amorphous SiO2 with 1.4 free OH per nm², etch step (*O)Si(OH)3 + H2O(g) + H2O(g) → *OH + H2O(g) + Si(OH)4(g) (H2O breaking the last Si-O back bond, with a second H2O as the proton's relay; once the site has reacted with 2 H2O), at the Si that starts bonded to O at 1.62, O at 1.62, O at 1.63 and O at 1.64 Å, whose 1.64 Å bond breaks, 1.45 nm² cell
functional: RPBE//r2SCAN+rVV10
remark: not checked against measurements; one patch of a glass that a learned potential made; one site of one small amorphous model; the surface is metastable, as it has a lower form
total binding energy of the two coadsorbed reactants relative to the free molecules and surface (negative if bound): -0.32 eV
relative energy of the separated products (separated reactants = 0): 0.04 eV
E(adsorbed products) − E(separated reactants): -0.07 eV
ΔE for desorbing both volatile reaction products: 0.11 eV